First-principles data

According to DFT (LDA), ZrMo2O8 (space group P-3m1) has a calculated smallest direct gap of 3.227 eV.

According to DFT-PBEsol, Zn2SbTi3O8 (space group R-3m, no. 166) ((10-10)-plane biaxial strain: -1%) has a calculated energy gap of 0.00 eV.

Experimentally, HfSi (Pnma) has a formation enthalpy of -142 kJ/mol (298 K). According to PET-OMat-S (machine-learned potential), FeB-type hafnium monosilicide (space group Pnma, no. 62) has a formation energy of -0.81 eV atom⁻¹.

According to HSE06+D3(BJ), ErSeI (space group Pmmn, no. 59) (remark: not the ground state; doubtful) has a calculated energy gap of 2.85 eV.

At the DFT-PBEsol level, VMn2GaO6 (space group R3) (-1.6% biaxial strain in the (0001) plane) shows a net spin moment of 1.00 μB per atom.

According to MACE-MPA-0 (machine-learned potential), MgLaZn2In (space group C2, no. 5) has a transverse acoustic velocity vT in polycrystalline form of 2.338 km s⁻¹ and a Debye temperature ΘD from the average sound velocity of 272.4 K.

According to DFT-PBEsol, Zr4Ti2TaBi (space group Amm2, no. 38) has a Debye temperature ΘD from the average sound velocity of 211.8 K.

At the DFT (LDA) level, Sr3Ga (space group P4/mmm, no. 123) (remark: doubtful) shows a Fermi-surface average of vF of 3.157 10⁵ m/s.

According to MACE-MPA-0 (machine-learned potential), ordered SrAuAs0.5Sb0.5 (space group P-6m2, no. 187) has a cell volume per atom of 27.1 Å3/atom.

At the DFT-r2SCAN level, Hf3Co2V2Si5 (space group Pmm2) shows a cell volume per atom of 16.5 Å3/atom.

According to DFT-HSE06, Gd2S3-type yttrium oxide (space group Pnma, no. 62) (uniaxially strained by -2% along [010]) has a longest O–X distance (X = first-shell neighbor) of 2.733 Å and an average lateral strain of 0.521 %.

At the PET-OMat-S (machine-learned potential) level, ZrNbC2 (space group P-3m1, no. 164) (remark: without LO-TO splitting) shows a highest-frequency Γ mode without LO–TO splitting of 659 cm^-1.

At the MACE-MPA-0 (machine-learned potential) level, AgCS3 (space group R-3c, no. 167) (remark: doubtful: it relaxed to a cell whose proportions differ from the given one's by over 8%) shows a formation energy of 0.19 eV atom⁻¹.

At the DFT-r2SCAN level, V5CoSi2 (space group P-4m2) (+3.6% uniaxial strain along [110]) shows a unit-cell parameter a of 4.669 Å, a lattice parameter c of 4.607 Å, a volumetric mass density of 6.121 g/cc, a mean nearest-neighbour distance of 2.383 Å, a shortest Si–X distance (X in the first shell) of 2.571 Å and a longest Si–X distance (X = first-shell neighbor) of 2.645 Å.

According to TASK, In5GaAs3Sb3 (space group Pmm2, no. 25) has an optical absorption threshold at 10 per micron of 1.888 eV, a R at 589 nm of 34.22 %, a real refractive index (589 nm) of 3.679, a real refractive index (193 nm) of 1.372 and an extinction coefficient κ (λ = 193 nm) of 2.327.

According to DFT-r2SCAN, Na2HCl (space group P4/mmm, no. 123) has a K0 of 26 GPa.